formula; symmetry; functional; remark; calculated E_gap [eV]
Sm₂TeTl; Cmcm; r2SCAN+rVV10; 4f levels left out; 0.00